Computed values

Ru2Rh2Co5 (space group Imm2); r²SCAN; net spin moment: 1.4 μ_B/atom
ScZrZn3, (010) film, about 13 Å thick (on the ordered crystal's own axes); GAM; average DOS within approximately ±0.2 eV of the Fermi level: 0.920 states/eV per atom
ordered In₀.₂₅Ga₀.₇₅P₀.₇₅Sb₀.₂₅ (space group Pm); GAM; G_H: 38.87 GPa; Hill Young's modulus E_H: 95.05 GPa; polycrystalline Poisson's ratio ν (Hill average): 0.223; calculated Vickers hardness (empirical relation): 5.869 GPa; polycrystalline longitudinal sound velocity: 4.911 km s⁻¹; polycrystalline transverse sound velocity: 2.933 km s⁻¹
In6Al2P5As3 (space group P1), neutral P vacancy (site 3 of 5), 32-atom cell; r²SCAN; computed largest gap near E_F: 0.493 eV; computed gap between the highest occupied and lowest unoccupied levels: 0.000 eV